Computed values

substitutional F on the O site in amorphous Ga-Zn-O (Ga:Zn = 1:2) (parent site O, CN = 4: Ga (1.87 Å), Zn (1.99, 2.20, 2.21 Å)) was studied in HSE06 (remark: a learned potential made the glass; not checked against measurements; one site in one model), where its transition level below conduction band (+1/-1) equals -0.01 eV.
Within r2SCAN, substitutional N on the O site in amorphous Ga-Zn-O (Ga:Zn = 2:1) (on a threefold-coordinated O site with Ga neighbors at 1.89, 1.93 and 1.96 Å in the pristine host) (remark: a learned potential made the glass; not checked against measurements, and a related check on crystals missed; a single hole may be bound too weakly; one site in one model; includes a lasting rearrangement of the glass) is found to have a transition level below conduction band (+1/0) of 1.17 eV, a transition level below conduction band (0/-1) of 1.29 eV, a transition level above valence band (+1/0) of 0.38 eV and a transition level above valence band (0/-1) of 0.26 eV.